{"compound": "Si(110):H (1 H per top Si)", "system": "etch step (*Si)(*SiH)2SiH + HF(g) → (*Si)(*SiH)2SiF + H2(g) (HF replacing H), 1.25 nm² cell", "method": "transition-state theory on HSE06-D3(BJ)//r2SCAN+rVV10", "remark": "r2SCAN+rVV10 missed its lab check on barriers", "log10 of the forward rate per vacant site (s⁻¹) from the gas at a reactant partial pressure of 1 Torr and 25 °C": -19.3, "log10 of the forward rate per vacant site (s⁻¹) from the gas at a reactant partial pressure of 1 Torr and 250 °C": -9.6, "log10 of the forward rate per vacant site (s⁻¹) from the gas at a reactant partial pressure of 1 Torr and 600 °C": -4.3, "base-10 logarithm of the first-order rate constant in s⁻¹ for reaction of the adsorbed reactant at 25 °C": -12.5}
{"compound": "amorphous SiO2 with 4.1 OH per nm²", "system": "etch step (*O)SiF3 + HBr(g) → *OH + SiBrF3(g) (HBr breaking the last Si-O back bond; once the site has reacted with 2 HF), at the Si that starts bonded to F at 1.56, F at 1.57, F at 1.57 and O at 1.60 Å, whose 1.60 Å bond breaks, 1.45 nm² cell", "method": "transition-state theory on rev-vdW-DF2//r2SCAN+rVV10", "remark": "r2SCAN+rVV10 missed its lab check on barriers; a lower path may exist; one patch of a glass that a learned potential made; one site of one small amorphous model; the surface is metastable, as it has a lower form", "log10 of the forward rate per vacant site (s⁻¹) from the gas at a reactant partial pressure of 1 Torr and 25 °C": -13.2, "log10 of the forward rate per vacant site (s⁻¹) from the gas at a reactant partial pressure of 1 Torr and 250 °C": -6.7, "log10 of the forward rate per vacant site (s⁻¹) from the gas at a reactant partial pressure of 1 Torr and 600 °C": -3.2, "base-10 logarithm of the first-order rate constant in s⁻¹ for reaction of the adsorbed reactant at 25 °C": -8.8, "base-10 logarithm of the first-order rate constant in s⁻¹ for reaction of the adsorbed reactant at 250 °C": 0.0, "base-10 logarithm of the first-order rate constant in s⁻¹ for reaction of the adsorbed reactant at 600 °C": 4.6}
{"compound": "Ge(100)-2×1 with the dangling bond of every dimer atom saturated by one H", "system": "etch step (*Ge)2(*GeH)GeF + H2O(g) → (*Ge)2GeF(OH) + *GeH2 (H2O breaking the Ge-Ge dimer bond), 1.28 nm² cell", "method": "transition-state theory on HSE06-D3(BJ)//r2SCAN+rVV10", "remark": "r2SCAN+rVV10 missed its lab check on barriers", "log10 of the forward rate per vacant site (s⁻¹) from the gas at a reactant partial pressure of 1 Torr and 25 °C": -11.5, "log10 of the forward rate per vacant site (s⁻¹) from the gas at a reactant partial pressure of 1 Torr and 250 °C": -5.5, "log10 of the forward rate per vacant site (s⁻¹) from the gas at a reactant partial pressure of 1 Torr and 600 °C": -2.2, "base-10 logarithm of the first-order rate constant in s⁻¹ for reaction of the adsorbed reactant at 25 °C": -6.7, "base-10 logarithm of the first-order rate constant in s⁻¹ for reaction of the adsorbed reactant at 250 °C": 1.1, "base-10 logarithm of the first-order rate constant in s⁻¹ for reaction of the adsorbed reactant at 600 °C": 5.2}
{"compound": "Si₀.₅Ge₀.₅(100)-(2×1), with one F on each dimer atom", "system": "etch step F2(g) → F (on a further Ge) + F (on a further Si), with the surface's Ge-Si parted (the first reaction of F2 near the Si-Ge back bond of (*Ge)SiF3; once the site has reacted with 2 F2), at a site where one Ge atom starts bonded to Si at 2.36, Ge at 2.43, Ge at 2.44, Ge at 2.45 Å, 1.22 nm² cell", "method": "transition-state theory on RPBE//r2SCAN+rVV10", "remark": "r2SCAN+rVV10 missed its lab check on barriers; another bond may react more easily; one random arrangement of the alloy; the saddle may be that of another motion", "base-10 logarithm of the forward rate per unoccupied site in s⁻¹, from the gas at 1 Torr, 25 °C": -2.6, "base-10 logarithm of the forward rate per unoccupied site in s⁻¹, from the gas at 1 Torr, 250 °C": 0.0, "base-10 logarithm of the forward rate per unoccupied site in s⁻¹, from the gas at 1 Torr, 600 °C": 1.5}